formula; symmetry; functional; mass density [g/cm3]; nearest-neighbor distance averaged over all atoms [Å]; a-axis lattice constant [Å]; c-axis lattice parameter [Å]; Ba-site bond length averaged over the 3 nearest neighbours [Å]
barium gallium zirconium oxide BaGa₂ZrO₆; R32; DFT (PBEsol); 6.650; 2.030; 5.480; 13.37; 2.495